First-principles data

Task: estimate the PBEsol+DMFT result for A15 GaNb$_3$.
Answer: largest local d moment surviving at long times in the paramagnet 0.168 μ_B, maximum short-time (τ = 0) d-shell moment 1.735 μ_B and effective mass enhancement 1.136

Q: What does PET-OMAD-S+D3(BJ) (machine-learned potential) give for Ag$_2$GaInSe$_2$Te$_2$ (C2)?
A: The cell volume per atom is 27 Å^3/atom.

Task: estimate the MS1 result for AlFeMnMo (P4mm) (biaxially strained by +2.4% in the (100) plane).
Answer: cell volume per atom 13 Å^3/atom

Q: What does DFT (r2SCAN) give for Nb4TiMo3 (P4/mmm)?
A: The electron-phonon resistivity at 300 K is 31 micro-ohm cm.

Q: What does DFT (LDA) give for SSc$_2$Te (P6$_3$/mmc)?
A: The lowest zone-center optical phonon frequency (negative if imaginary) is 88.47 1/cm.

Task: estimate the hybrid DFT (HSE06) result for AuNi5Sn2 (I4/mmm) (remark: doubtful: it includes the strain energy of another functional's geometry).
Answer: heat of formation -0.1 eV atom⁻¹

Q: What does DFT (r2SCAN) give for CuMoZn (P4mm) (cell parameters taken from MoIrZn)?
A: The ρ × λ parallel to the c axis is 15.78 10⁻¹⁶ Ω m².

Task: estimate the r2SCAN+D3(BJ) result for Ga$_3$Mg$_5$Sr$_2$ (Amm2).
Answer: average DOS within approximately ±0.4 eV of the Fermi level 0.481 states/eV per atom

Task: estimate the vdW-DF3-opt2 result for PtPbBiO6 (P312).
Answer: cell volume per atom 14 Å^3/atom

Q: What does DFT (PBEsol) give for Hf$_2$Pt$_9$Ti (P$\bar{3}$m1) (biaxially strained by -2.25% in the (0001) plane)?
A: The cell volume per atom is 15 Å^3/atom.

Q: What does DFT (PBEsol) give for Ge$_3$O$_8$Si (Cmmm)?
A: The cell volume per atom is 9 Å^3/atom.

Task: estimate the DFT (PBEsol) result for Hf4MoPd (P4/mmm).
Answer: bulk modulus K 144 GPa